Calculated properties

We ran TASK on r²SCAN+rVV10 geometries on the short-circuited CoSi2/o-Hf0.5Zr0.5O2/CoSi2 heterostructure (polar Pca2_1 phase, Si-terminated electrodes, all layers (001)-oriented) (8 cation planes thick, ordered alloy, fluorite-type CoSi2 strained to fit the film, abrupt single-domain model, polarization counted from cubic fluorite, with 1/2 O removed and 1/2 N added for each outermost cation at its top interface, polarized away from the top interface) (remark: not checked against measurements; the electrode is strained by up to 5.1%) and found that its out-of-plane electric field in the film (negative when opposite to the polarization) is 0.0 MV/cm.
When a shorted capacitor of polar (Pca21) Hf0.5Zr0.5O2 (001) between Mo(110) electrodes (8 cation planes thick, ordered alloy, bcc Mo strained to fit the film, abrupt single-domain model, polarization counted from cubic fluorite, with Zn in place of all the outermost cations and 1 O removed for each outermost cation at its top interface, polarized toward the top interface) is calculated with r²SCAN+rVV10 (remark: not checked against measurements; the film became distorted at an interface), the out-of-plane electric field in the film (negative when opposite to the polarization) is 0.3 MV/cm.
When a zero-bias MIM junction of FE ZrO2(001) (Pca2_1) with Ta(110) on both sides (single-domain ferroelectric 8 cation planes thick, misfit taken up by straining bcc Ta, abrupt interfaces, taking P = 0 for cubic fluorite) is calculated with r²SCAN+rVV10 (remark: not checked against measurements), the out-of-plane electric field in the film (negative when opposite to the polarization) is 2.7 MV/cm.
When a tetragonal P4mm PbZr0.5Ti0.5O3(001) slab between two Rh-terminated RhAl(001) contacts held at the same potential (17 cation planes thick, ending in PbO, ordered alloy, CsCl-type RhAl strained to fit the film, abrupt single-domain model) is calculated with TASK on r²SCAN+rVV10 geometries (remark: not checked against measurements; the electrode is strained by up to 5.2%), the out-of-plane electric field in the film (negative when opposite to the polarization) is -1.4 MV/cm.
We ran LDA on r²SCAN+rVV10 geometries on a shorted capacitor of wurtzite AlN (0001) between Pt(111) electrodes (8 cation planes thick, fcc Pt strained to fit the film, single domain, with 1/3 F added for each outermost cation at its top interface, polarized away from the top interface) (remark: not checked against measurements; an interface reacted) and found that its out-of-plane electric field in the film (negative when opposite to the polarization) is 2.4 MV/cm.
We ran r²SCAN+rVV10 on a zero-bias MIM junction of FE Hf0.5Zr0.5O2(001) (Pca2_1) with W(110) on both sides (film: ordered alloy of 8 cation planes, electrodes: bcc W strained to the film, interfaces: abrupt, single domain, P reference: cubic fluorite, added H at top interface: 1/2 per outermost cation, P direction: toward top interface) (remark: not checked against measurements) and found that its out-of-plane electric field in the film (negative when opposite to the polarization) is 1.8 MV/cm.
We ran r²SCAN+rVV10 on a polar Pca2_1 HfO2(001) slab between two CoAl(110) electrodes held at the same potential (single-domain slab with 8 cation planes, CoAl in the CsCl structure strained to fit it, atomically abrupt interfaces, polarization measured from the cubic fluorite structure) (remark: not checked against measurements; the electrode is strained by up to 7.3%) and found that its out-of-plane electric field in the film (negative when opposite to the polarization) is 7.3 MV/cm.
When a wurtzite Al0.86B0.14N(0001) film sandwiched between V-terminated VN(111) electrodes under short-circuit conditions (8-cation-layer film, minority cations ordered in zigzag chains, rocksalt VN electrodes strained to the film lattice, monodomain) is calculated with PBEsol on r²SCAN+rVV10 geometries (remark: not checked against measurements; an interface reacted; sensitive to spin), the out-of-plane electric field in the film (negative when opposite to the polarization) is 1.2 MV/cm.